First-principles data

[rev-vdW-DF2] hydroxylated α-Al2O3(1-102), with 4.1 terminal OH and 4.1 bridging OH per nm², band of the Al-O stretch of OH bonded to Al (one mode per cell) at the reacting site before the step O-H* + SiMe3(NMe2) → O-SiMe3* + HNMe2, 1.2 nm² cell (remark: not checked against measurements): infrared intensity (per cell, field normal to the surface) = 27 km/mol
[r2SCAN on r2SCAN+rVV10 geometries] hydroxylated monoclinic ZrO2(001), with 7.5 bridging OH per nm², surface O atom (bonded to 2 Zr, and to Al of the adsorbate; 0.2 Å below the adsorbate-free surface's top heavy atom) beside the adsorbed product of the step O-H* + AlMe2(OiPr) → O-AlMe(OiPr)* + CH4, coverage 0.93 per nm² (remark: the product may have lower forms): Bader charge of O (ground state) = -1.42 e, Bader charge of O (with the core hole, counting its charge) = -0.85 e
[optB88-vdW//rev-vdW-DF2] adsorbed CH3C(CH)O on Co/Si-terminated CoSi2(110) (remark: the same calculation in rev-vdW-DF2 missed its lab check): formation energy (against CH4(g), H2O(g) and H2(g)) = 2.00 eV
[ωB97X-D3(BJ)] the transition state of the gas-phase ligand exchange Rh(EtCp)(chd) + AlH3 → RhH(chd) + AlH2(EtCp), singlet path, step 1 of 2; chd: 1,3-cyclohexadiene: Rh-C distance (bond that the reaction breaks) = 2.20 Å, Rh-C Mayer bond order (bond that the reaction breaks) = 1.29, Al-H distance (bond that the reaction breaks) = 1.60 Å, Al-H Mayer bond order (bond that the reaction breaks) = 0.81, Rh-H distance (bond that the reaction forms) = 2.41 Å, Rh-H Mayer bond order (bond that the reaction forms) = 0.12
[DFT-r2SCAN] ZrO2 in the polar orthorhombic Pca2_1 structure with Sr replacing 3.12% of the cations and O vacancies on 1.56% (compensating) and 1.56% (uncompensated) of the O sites, stress-free, one quasi-random Zr31SrO62 cell, single domain, axis 1 the long one and 3 along the polarization as counted from fluorite (remark: not checked against measurements): elastic constant C11 = 335 GPa, elastic constant C22 = 356 GPa, elastic constant C33 = 355 GPa, elastic constant C23 = 118 GPa, elastic constant C13 = 103 GPa, elastic constant C12 = 130 GPa
[DD-PBE0 on HSE06 geometries] monoclinic hafnia in P2_1/c, No. 14, sulfur–tin complex (S_{O}–Sn_{Hf}), charge -1, spin 1/2, on the O site with 3 Hf at a mean 2.08 Å, about C1 symmetry, nucleus: Hf with 7 O at 2.06 to 2.20 Å, 3.88 Å from the atom with the most spin (remark: this charge is never the stable one): net spin on the atom (in its Voronoi cell) = 0.009 electrons
[HSE06 ΔSCF on r2SCAN geometries] a-InGaZnO4 obtained at a quenching rate of 3 K ps⁻¹, metal with a share of the trapped electrons at an O vacancy (charge 0) (remark: not checked against measurements; a learned potential made the glass): core-level Ga 2p binding-energy shift (relative to its element's mean in the defect-free film, mean over 20 sites where that is Ga) = -0.41 eV, core-level Ga 2p binding-energy shift (relative to its element's mean in the defect-free film, lowest of 20 sites where that is Ga) = -0.99 eV, core-level Ga 2p binding-energy shift (relative to its element's mean in the defect-free film, highest of 20 sites where that is Ga) = 0.09 eV, scatter (1σ) of the core-level Ga 2p binding-energy shift (over 20 sites where that is Ga) = 0.29 eV
[PBEsol on HSE06 geometries] wurtzite AlN in P63mc, Ge on Al's site next to Hf on Al's site, charge +1, spin 1/2, about C1 symmetry, nucleus: N with 2 Al at 1.87 to 1.88 Å, 1 Ge at 1.94 Å and 1 Hf at 2.05 Å, 1.94 Å from the atom with the most spin (remark: this charge is never the stable one; the sign means little, as η is near 1): quadrupole coupling eQVzz/h of ¹⁴N = 1.71 MHz
[ωB97M-V/SMD//B3LYP-D4 with no outer waters] aqueous-phase [Ca(NO3)(OH)(H2O)5], distorted pentagonal bipyramidal, singlet, ligand bound by 1 O; ligand, in any protonation state: nitrate: Wiberg bond order from Ca to the ligand's O = 0.06, Wiberg bond order from Ca to hydroxide = 0.08, lowest Wiberg bond order from Ca to water = 0.04, highest Wiberg bond order from Ca to water = 0.06
[rev-vdW-DF2 on r2SCAN+rVV10 geometries] isolated C atom on free-standing pristine single-layer 1H-WSe2, where it lands: net spin moment = 2 μB
[DFT-r2SCAN] amorphous mixed oxide of indium, gallium and zinc in the atomic proportions 2:1:2, Zn atom (bonded to 5 O; to 4 O without the defect; 2.52 Å from the defect) at interstitial H (charge +1; as a hydroxyl; nearest metals Zn at 2.4 Å, Zn at 2.5 Å, Zn at 2.5 Å, In at 2.6 Å and In at 3.0 Å) (remark: not checked against measurements; a learned potential made the glass; includes a lasting rearrangement of the glass; without the cell's charged background, about 0.2 eV higher per unit of positive charge; with the core hole its sign may differ): initial-state Zn 1s binding-energy shift (relative to its element's mean in the defect-free film) = -0.03 eV, initial-state Zn 1s binding-energy shift (relative to the same atom without the defect) = -0.29 eV
[harmonic transition-state theory on optB88-vdW//rev-vdW-DF2] surface reaction CH3CH(CH3)OH(ads) → CH3CH(CH2)OH(ads) + H(ads) on Cp-covered Ru(0001) (1.9 Cp nm⁻²), 1.59 nm² cell (remark: the same calculation in rev-vdW-DF2 missed its lab check on clean surfaces' barriers; may be too fast, as any rise to the separated fragments isn't counted): log10 of the forward rate constant in s⁻¹ (200 °C) = 4.7, log10 of the forward rate constant in s⁻¹ (300 °C) = 6.0, log10 of the forward rate constant in s⁻¹ (400 °C) = 6.9
[DFT-HSE06] zinc blende indium(III) phosphide, technetium atom occupying an indium lattice site (Tc_{In}), net spin 2 μB at charge +2 and 1 μB at charge +1 (remark: such values missed their lab check): emission width at 0 K (electron capture at charge +2) = 0.12 eV
[DFT-r2SCAN] O vacancy in the interface region of SiO2 on Si(001), model 3, 4.2 Å into the amorphous SiO2 from interface 1, at a site bonded to 2 Si, Fermi level at the VBM of Si, against O2 molecules (remark: one site in one model; not checked against measurements): formation energy (charge +2) = 9.45 eV, formation energy (charge +1) = 8.50 eV, formation energy (charge 0) = 5.52 eV
[PBEsol on rescaled r2SCAN geometries] OsSi in Pm-3m, free-standing 2.91 nm thick (110) film, 14 atomic layers, 300 K, current along [1-10] (remark: not checked against measurements): ballistic conductance per width = 15.7 G₀/nm, ballistic conductance per cross-sectional area = 0.419 ×10¹⁵ S/m², ratio to the bulk's ballistic conductance per area = 0.890, ratio to the bulk's conductivity (at the same constant relaxation time) = 0.574
[HSE06 ΔSCF on r2SCAN geometries] amorphous Ga2O3 (a-Ga2O3), Ga atom (with a share of the trapped electrons; neighbours O at 1.89, 1.90 and 1.90 Å; nearest metal Ga at 2.44 Å; 3.6 Å from the defect) at interstitial H (charge -1; as a hydroxyl; nearest metals Ga at 2.4 Å, Ga at 2.5 Å, Ga at 2.6 Å, Ga at 2.6 Å and Ga at 2.9 Å) (remark: not checked against measurements; a learned potential made the glass; metals trap two of the electrons; includes a lasting rearrangement of the glass; without the cell's charged background, about 0.2 eV higher per unit of positive charge): core-level Ga 2p binding-energy shift (relative to its element's mean in the defect-free film) = -0.08 eV
[PBEsol ΔSCF on r2SCAN+rVV10 geometries] hydroxylated anatase TiO2(001) surface (4.7 terminal OH/nm²), C atom (bonded to 2 H, N and C; one of 2 alike) of intact adsorbed trimethyl(pyrrolidino)silane, coverage 0.78 per nm² (remark: not checked against measurements; the real surface's full reconstruction is left out; at best metastable, as a reacted form is lower): core-level C 1s binding-energy shift (relative to C bonded to 2 H, N and C in gaseous SiMe3(NC4H8)) = -0.60 eV
[DFT (LDA)] vacancy-compensated Ce-doped rocksalt ZnO (Ce on 2.08% and vacancies on 2.08% of all cation sites), stress-free, one quasi-random Zn46CeO48 cell (remark: not checked against measurements): lattice constant a = 4.229 Å
[B3LYP-D4/C-PCM] the aqueous cleavage of the Ga-Sb bond of GaCl2(H2O)-SbH2 (a cluster model of GaSb) by OH⁻, 3 further explicit waters, etchant at 1 mol/L, hydrolysis (remark: this method missed its lab check; the metal has fewer neighbors than in many solids, so may react far more easily than its film; the metal may hold too few waters; ωB97M-V's barriers on metals are below measured ones): Gibbs energy rise at 25 °C (between the two points that set ωB97M-V's barrier) = 116.4 kJ/mol
[ωB97M-V/SMD//B3LYP-D4] aqueous AlF2(H2O)-NHAl(OH)2(H2O) + H3PO4 reaction (Al–N cleavage, AlN cluster model), 3 further explicit waters, etchant at 1 mol/L, a path on which the metal first binds the new group (remark: this method missed its lab check; the change with temperature is unreliable; rough, as its top isn't a saddle; the metal has fewer neighbors than in many solids, so may react far more easily than its film; the metal may hold too few waters; ωB97M-V's barriers on metals are below measured ones; forms with a further bridge, which can be much lower, were left out): Gibbs energy barrier at 80 °C (largest rise from the reactants or any minimum reached first) = 54.6 kJ/mol, log10 of the Eyring rate per bond in s⁻¹ (80 °C, 1 mol/L of etchant) = 4.8, Gibbs energy barrier at 160 °C (largest rise from the reactants or any minimum reached first) = 53.0 kJ/mol, log10 of the Eyring rate per bond in s⁻¹ (160 °C, 1 mol/L of etchant) = 6.6
[optB88-vdW//rev-vdW-DF2] dissociation of adsorbed Si2H6 into SiH3SiH2* and H* on Si-terminated MoSi2(112) (tetragonal phase) bearing 9.7 CO per nm², 1.24 nm² cell (remark: the same calculation in rev-vdW-DF2 missed its lab check on clean surfaces' barriers; the layer has a lower arrangement that the search missed; the surface itself rearranges; the layer rearranges into a higher form than its reference, and a lower one may exist; may include a further rebuilding of the surface; a lower path may have been missed; any barrier to entering the layer is left out; the top lies below the separated reactants or products): energy of the transition state relative to the gas-phase reactant = -0.14 eV
[r2SCAN molecular dynamics] initially bare Cu(111), then modified (added H: 9.1 per nm²), recoil ejection of CuH from the surface, kick along the outward normal to the group CuH as a whole with ligands that it shared with its neighbours, which has 9 Cu-Cu, 1 Cu-H and 2 H-Cu bonds to the surface and whose Cu lies 0.93 Å below the highest atom, 0.66 nm² cell at 0 K, one trajectory after a recoil of 5.359 eV: angle of its flight from the normal (as the Cu comes clear) = 20 degrees, kinetic energy of its lateral motion (as the Cu comes clear) = 0.02 eV, kinetic energy of the slab (as the Cu comes clear) = 0.21 eV, largest displacement in the slab (as the Cu comes clear) = 0.56 Å
[r2SCAN+rVV10] (2×1)-reconstructed Ge(100) surface with one Ge–OH and one Ge–H per dimer, all Ge–OH on the same side of the row, B atom (in BCl2; bonded to 2 Cl, and to O of the surface) of reacted BCl3 (split into BCl2HO (with OH from the slab, with no bond to the surface) and Cl (on Ge)), coverage 0.78 per nm² (remark: other products may be lower): bond length B-Cl = 1.77 Å, bond length B-O (to the surface) = 1.33 Å, height above the adsorbate-free surface's top heavy atom = 1.7 Å
[DFT-r2SCAN] tetragonal InAlP2 in P-4m2, No. 115, interstitial iron (Fe_{i}): distance from the Fe atom to its nearest neighbour, P (charge +3) = 2.34 Å, distance from the Fe atom to its nearest neighbour, P (charge +2) = 2.36 Å, distance from the Fe atom to its nearest neighbour, P (charge +1) = 2.28 Å, distance from the Fe atom to its nearest neighbour, P (charge 0) = 2.32 Å
[r2SCAN+rVV10] AlN (wurtzite), Zn content 8.33% and Hf content 8.33% of cation sites, (0001) film at +3% biaxial strain, one quasi-random Al40Zn4Hf4N48 cell, lowest unconstrained path found for polarization reversal in 48 formula units (remark: not checked against measurements): switching barrier = 69.7 meV per formula unit
[HSE06 + one-dimensional multiphonon theory] diamond cubic Si in Fd-3m, Ga on Si's site next to S on Si's site, net spin 0 μB at charge +1 and 1 μB at charge 0 (remark: from an extrapolated curve; other routes probably dominate; such values missed their lab check badly, and real capture can be far faster): direct multiphonon capture cross-section at 300 K (electron capture at charge +1) = 6.6e-15 cm², direct multiphonon capture cross-section at 150 K (electron capture at charge +1) = 3.4e-15 cm², direct multiphonon capture cross-section at 450 K (electron capture at charge +1) = 1e-14 cm², direct multiphonon capture coefficient at 300 K (electron capture at charge +1) = 1.4e-07 cm³/s, activation energy of the capture cross-section near 300 K (electron capture at charge +1) = 0.03 eV
[HSE06 on r2SCAN geometries] amorphous mixed oxide of indium, gallium and zinc in the atomic proportions 1:1:2, Ga atom (bonded to 5 O; to 4 O without the defect; 3.52 Å from the defect) at an O vacancy with one H 4.8 Å away (charge -1; as H on metal; the missing O was bonded to 1 In and 2 Zn; the metals nearest to the vacant site are In at 1.4 Å, Zn at 2.0 Å, Zn at 2.5 Å, Zn at 3.1 Å and Zn at 3.3 Å) (remark: such values missed their lab check; a learned potential made the glass; metals trap two of the electrons, and in HSE06 such forms are almost never as stable as charge +1): quadrupole coupling C_Q of ⁷¹Ga = -12.0 MHz
[harmonic transition-state theory on RPBE//rev-vdW-DF2] *MoOCl3 → *MoOCl2 + *Cl on NH*-precovered Mo(110), 10.7 NH* nm⁻², 1.12 nm² cell (remark: the layer rearranges into a higher form than its reference, and a lower one may exist; may be too fast, as any rise to the separated fragments isn't counted): log10 of the reaction probability per collision from the gas (300 °C, if the layer doesn't block it) = -6.2
[r2SCAN on HSE06 geometries] alpha-quartz silicon dioxide in P3_221, No. 154, carbon–copper complex (C_{O}–Cu_{i}), charge +2, spin 1/2, about C1 symmetry, nucleus: O with 2 Si at 1.58 to 1.64 Å, 2.81 Å from the atom with the most spin (remark: may be spin-contaminated; in a test radical the isotropic part was over 25% off the all-electron value): isotropic ¹⁷O hyperfine coupling a = -9.99 MHz, axial ¹⁷O hyperfine coupling b (A∥ = a + 2b) = -7.27 MHz
[DFT-r2SCAN] ZB gallium(III) arsenide, beryllium–vacancy complex (Be_{Ga}–V_{Ga}), charge -1, Cs symmetry (remark: the ground state's spin is unsure): mean distance from Be to 4 As neighbours (for the defect's Be, 64-site cell, one k-point) = 2.289 Å, net spin moment = 3 μB
[DFT-r2SCAN] non-crystalline Ga-Zn oxide of metal composition Ga:Zn = 1:2, O atom (neighbours Ga at 1.81 Å (which has 4 O), Zn at 1.90 Å (4 O), Zn at 1.93 Å (4 O); 3.19 Å from the defect) at an O vacancy holding one H (charge 0; as H on metal; the missing O was bonded to 2 Ga and 1 Zn; nearest metals Ga at 1.7 Å, Ga at 2.0 Å, Zn at 2.1 Å, Zn at 2.5 Å and Zn at 3.4 Å) (remark: a learned potential made the glass; this form is never the stable one in HSE06): net s spin on the atom (in its PAW sphere) = 0.008 electrons, net p spin on the atom (in its PAW sphere) = 0.046 electrons
[DFT-r2SCAN] monoclinic Al7BN8 in Cm, No. 8, interstitial lithium (Li_{i}), an ordered alloy: distance from the Li atom to its nearest neighbour, N (charge +1) = 1.84 Å, distance from the Li atom to its nearest neighbour, N (charge 0) = 1.82 Å